r²SCAN gives AgIrCs2H6 (P-3m1, trigonal) a magnitude of the Ir quadrupole coupling constant of 173 MHz and a max. NQR freq. (Ir) of 86.7 MHz.
r²SCAN+rVV10 predicts that MoO3-II (P21/m, monoclinic) has a largest frequency gap in the phonon band structure of 16 cm^-1.
r²SCAN with spin–orbit coupling gives AuPd5Fe6 (Immm, orthorhombic) an Au orbital moment for magnetization along the a axis of 0.052 μ_B.
r²SCAN with HSE06 band edges gives iron at the copper position in GaCuOS (P21/c, monoclinic) a transition level ε(+1/0) measured down from the CBM of 0.25 eV.